First-principles data

ZrO₂(1̄11) (monoclinic, fluorinated surface, 18.0 F/nm²), reaction Zr(C2H5)* + F* + Zn(C2H5)2(g) → Zr(C2H5)2* + ZnF(C2H5)(g) at a top Zr atom (originally bonded to 6 F; already out on the surface, 6.4 Å from its lattice site), surface: rebuilt, cell area: 1.33 nm² / RPBE//r2SCAN+rVV10 (remark: not checked against measurements; includes a rearrangement of the surface; the surface has many rebuilt forms, and lower ones may exist; the surface is metastable, as it has a lower form) / energy change on ligand uptake 0.38 eV
amorphous ZrF4, reaction Zr* + PMe3(g) → Zr(PMe3)* at a top Zr atom (originally bonded to 6 F), 1.39 nm² cell / HSE06-D3(BJ)//r2SCAN+rVV10 (remark: not checked against measurements; one site of one small amorphous model) / energy change on ligand uptake -1.54 eV
(011̄2) surface of GaF₃ with one extra GaF₃ unit, reaction Ga* + F* + C2H6(g) → Ga(C2H5)* + HF(g) at the added Ga atom (originally bonded to 6 F), 2.01 nm² surface cell / r2SCAN+rVV10 (remark: not checked against measurements) / energy change on ligand uptake 0.54 eV
HfF₄(1̄11), reaction Hf(acac)3* + F* + Hacac(g) → Hf(acac)4* + HF(g) at a top Hf atom (originally bonded to 6 F), 1.78 nm² surface cell / r2SCAN+rVV10 (remark: not checked against measurements; a state may be metastable; crowded by its periodic images) / energy change on ligand uptake 0.32 eV
HfOF₂ (amorphous), reaction Hf(C2H5)2* + F* + Zn(C2H5)2(g) → Hf(C2H5)3* + ZnF(C2H5)(g) at a top Hf atom (originally bonded to 6 F), 1.39 nm² surface cell / r2SCAN+rVV10 (remark: not checked against measurements; one site of one small amorphous model) / energy change on ligand uptake 1.61 eV